Computed values

| Formula | Symmetry | System | Theory | Remark | Result |
|---|---|---|---|---|---|
| wurtzite ZnO | P63mc | C on O's site, net spin 3 μB at charge +1 and 2 μB at charge 0 | DD-r2SCAN | one charge is never the lowest (negative U); from an extrapolated curve; such barriers missed their lab check, and real ones can be far lower | classical electron capture barrier at charge +1 from the configuration coordinate diagram 0.09 eV |
| an O vacancy with added S near the interface of amorphous Al2O3 on amorphous InGa3Zn2O8 | - | 0.7 Å into the amorphous Al2O3 from interface 1 | r²SCAN | one site in one model; one charge is only metastable; the passivant doesn't stay bonded at the defect; includes a wider rearrangement of the stack; an unsure charge correction; its depth differs with its charge; the same calculation in HSE06 missed its lab check | (+6/+5) charge transition level above the VBM of amorphous InGa3Zn2O8 1.92 eV |
| initially clean Al(100) surface with Cl at a coverage of 6.3 × 10¹⁴ cm⁻² | - | recoil ejection of AlCl2 from the surface, 2.807 eV recoil of AlCl2 as a whole along the outward surface normal, 2 Al-Cl bonds to the surface, Al 1.81 Å below the highest atom, 1.27 nm² cell, 0 K, single trajectory, departing fragment = kicked atoms plus any ligands still attached, minus any atoms that broke away | r2SCAN molecular dynamics | - | fragment magnetic moment from atomic-sphere integration, t = 23.28 fs 0.00 μB; fragment magnetic moment from atomic-sphere integration, t = 50.49 fs 0.00 μB; fragment magnetic moment from atomic-sphere integration, t = 97.24 fs 0.00 μB; fragment magnetic moment from atomic-sphere integration, t = 186.84 fs 0.00 μB; fragment magnetic moment from atomic-sphere integration, t = 330.98 fs 0.00 μB |
| hexafluoroacetylacetone (enol) adsorbed on fluorinated bixbyite Y2O3(111), with 3.1 bridging F per nm² | - | coverage 0.52 per nm², intact | rev-vdW-DF2//r2SCAN+rVV10 | not checked against measurements; at best metastable, as a reacted form is lower in r2SCAN+rVV10 | binding energy to the surface (negative if bound) -2.11 eV |
| amorphous phase of TiO2 | - | reaction Ti-O + H2S → Ti-SH + H-O of one molecule with one Ti-O bond, breaking one 1.88 Å bond, chosen for its low saddle-point energy, between an attacked Ti with 6 O ligands and a leaving O linking 3 Ti at 94° and 131° to the bond | r2SCAN+rVV10 | a learned potential made the glass; other bonds change too; the attacked bond doesn't fully break; includes a lasting rearrangement of the glass | ZPVE contribution to the reaction energy ΔEr (w.r.t. the gas-phase reactant and guest-free glass) 0.16 eV |
| gas-phase dissociative ionization e⁻ + Hf(OMe)3(OSiMe3) → Hf(OMe)3⁺ + OSiMe3 + 2 e⁻ | - | - | ωB97M-V//ωB97X-D3(BJ) | not checked against measurements | thermochemical threshold at 0 K 11.93 eV |
| nitrided SiO2 on Si(001) | - | N atom (bonded to 3 Si at 1.73 to 1.77 Å; 2.8 Å from the defect's centre; 0.3 Å into the amorphous SiO2 from the interface) at a regular Si-Si bond with added S (charge 0; 0.9 Å into the Si from the interface) in a stack | HSE | one small model of the interface | ground-state IAO charge of N -1.12 e |
| second transition structure along the aqueous pathway for NH3-facilitated Si–Ge scission by water in SiGe modeled as a Si(GeH3)2(OH)-GeH3 cluster | - | 3 further explicit waters, etchant at 1 mol/L, direct path with no adduct; at this point: H transfer | B3LYP-D4/C-PCM | - | Si(central)–Ge(leaving) bond length 4.077 angstrom; imaginary-mode frequency νi (magnitude) 1413 cm⁻¹ |
| Si | - | (Se_{Si} + Zn_{Si}) complex, charge +1, spin 1/2, about Cs symmetry, nucleus: Si with 4 Si at 2.35 to 2.36 Å, 3.8 Å from the atom with the most spin, mean of 2 alike, the higher in isotropic coupling's size of 2 such | HSE | probably depends on the cell's size | Voronoi spin population of the atom 0.019 electrons; PAW-sphere s spin population of the atom 0.001 electrons; local p-channel spin population (PAW-sphere projection) 0.009 electrons |
| corundum (Al2O3) | - | Pt_{i} center, total magnetization (μB): 0 for q = 0, 1 for q = -1, metastable minimum for q = 0 | HSE | one charge is never the lowest (negative U) | transition level ε(0/-1) measured from the VBM 6.38 eV; transition level ε(0/-1) measured down from the CBM 1.73 eV |
| protolytic elimination of HCl from SiCl2(NH2)2 + NH3 to form SiCl(NH2)3 in the gas phase | - | - | transition-state theory with Eckart tunneling on PBE0-D3(BJ)//ωB97X-D3(BJ) | the same calculation in ωB97M-V missed its lab check on rates | log10(k∞/cm³ molecule⁻¹ s⁻¹) at 100 °C -14.7; log10(k∞/cm³ molecule⁻¹ s⁻¹) at 200 °C -14.0; log10(k∞/cm³ molecule⁻¹ s⁻¹) at 300 °C -13.9; log10(k∞/cm³ molecule⁻¹ s⁻¹) at 400 °C -13.8 |
| the gas-phase dissociative ionization e⁻ + MoCl4(NMe2) → MoCl4 + NMe2⁺ (rearranged) + 2 e⁻ | - | - | r2SCAN-D4//ωB97X-D3(BJ) | not checked against measurements | thermochemical threshold at 0 K 7.78 eV |
| a-InGaZnO (In:Ga:Zn = 2:3:1) | - | In atom (bonded to 5 O; to 6 O without the defect; 3.97 Å from the defect) at an O vacancy holding two H (charge 0; as two H on metals; the missing O was bonded to 1 In, 2 Ga and 1 Zn; nearest metals Ga at 2.0 Å, Ga at 2.2 Å, In at 2.3 Å, Zn at 2.8 Å and Ga at 3.4 Å) | r²SCAN | such values missed their lab check, which had only other elements; a learned potential made the glass; the sign means little, as η is near 1 | ¹¹⁵In quadrupolar coupling constant C_Q 295 MHz; asymmetry ηQ of the quadrupole coupling tensor 0.92 |
| a-InGaZnO (In:Ga:Zn = 10:1:1) | - | Zn atom (bonded to 4 O; 3.78 Å from the defect) at an O vacancy with one H 2.5 Å away (charge -1; as H on metal; the missing O was bonded to 3 In and 1 Ga; the metals nearest to the vacant site are Ga at 1.6 Å, In at 2.1 Å, In at 2.2 Å, In at 2.4 Å and In at 3.6 Å) | r²SCAN | such values missed their lab check; a learned potential made the glass; the structure isn't a minimum in HSE06; metals trap two of the electrons, and in HSE06 such forms are almost never as stable as charge +1 | ⁶⁷Zn quadrupole coupling constant (C_Q) 27.1 MHz; asymmetry ηQ of the quadrupole coupling tensor 0.80 |
| silicon-doped BAs (F-43m) with a dopant concentration of 5.7×10²⁰ atoms/cm³ (1.56% of the arsenic replaced) | - | periodically doped with neutral impurities, r2SCAN cell parameters from before doping, excluding SOC | HSE06 on r2SCAN geometries | not checked against measurements | host-core-aligned shift of the valence band maximum (VBM) with doping 0.095 eV; fraction of spectral weight preserved at the valence band edge 98 %; VBM weight on Si 1.7 %; ΔEC on doping (host-core aligned) 0.035 eV; spectral weight retained by the conduction band edge 100 %; fraction of the conduction band edge state on silicon 0.5 % |
| hexagonal La2O3 | - | Ni_{La} center, charge -2, spin 1/2, about C1 symmetry, nucleus: La with 7 O at 2.37 to 2.72 Å and 1 Ni at 3.02 Å, 3.02 Å from the atom with the most spin | PBEsol on HSE06 geometries | hardly checked against measurements for such a metal; the isotropic part lacks core polarization | isotropic part of the ¹³⁹La hyperfine tensor -4.76 MHz; lanthanum-139 axial hyperfine parameter b (with A∥ = a + 2b) -0.53 MHz |